DFT results

Task: estimate the revPBE result for AlIn2PAs2 (11-20) [P3m1, trigonal] (6.3 Å slab) (remark: doubtful: it includes the strain energy of another functional's geometry).
Answer: surface energy per unit area 0.49 J/m^2

Q: What does WC give for rutile HfO2 (001) [P42/mnm, tetragonal] (8.0 Å slab) (remark: doubtful: it includes the strain energy of another functional's geometry)?
A: The surface energy per unit area is 2.17 J/m^2.

Task: estimate the SevenNet-l3i5 (machine-learned potential) result for SnSiO4 (100) [Pmn21, orthorhombic] (4.4 Å slab).
Answer: surface energy per unit area 1.31 J/m^2

Task: estimate the MACE-MPA-0 (machine-learned potential) result for CoRuGeSi (100) [P21, monoclinic] (9.2 Å slab).
Answer: surface energy per unit area 1.84 J/m^2

As measured, Au (Fm-3m) has a mean surface energy of 1.39 J/m² (at the melting point).
Q: What does EAM (force field) give for bcc Au (110) (6.9 Å slab)?
A: The surface energy per unit area is 1.19 J/m^2.

Q: What does r²SCAN give for GeSb2Se4 (11-20) [R-3m, rhombohedral] (5.7 Å slab) (remark: doubtful: it includes the strain energy of another functional's geometry)?
A: The surface energy per unit area is 0.00 J/m^2.

Task: estimate the r²SCAN result for NbTaP2 (010) [Imm2, orthorhombic] (8.4 Å slab).
Answer: surface energy per unit area 2.89 J/m^2

Task: estimate the LDA result for the (111) surface of Cs2GeCl6 [Fm-3m] (17.1 Å film).
Answer: surface energy per unit area 0.13 J/m^2

Task: estimate the GGA-PBEsol result for B2 RuAl (110) (6.4 Å slab) (remark: doubtful: it includes the strain energy of another functional's geometry).
Answer: surface energy per unit area 2.53 J/m^2

Experimentally, TiO2 (rutile, P42/mnm) has a mean surface energy of 2.2 J/m² (calorimetry).
Q: What does Buckingham (force field) give for TiO2 (001) [Pnma, orthorhombic] (9.0 Å slab)?
A: The surface energy per unit area is 0.74 J/m^2.

Q: What does MACE-MPA-0 (machine-learned potential) give for NiPtGeSi (100) [Pmn21, orthorhombic] (7.0 Å slab)?
A: The surface energy per unit area is 1.34 J/m^2.

Task: estimate the SevenNet-l3i5 (machine-learned potential) result for Al2NiCo (110) [P4/mmm, tetragonal] (8.2 Å slab).
Answer: surface energy per unit area 1.57 J/m^2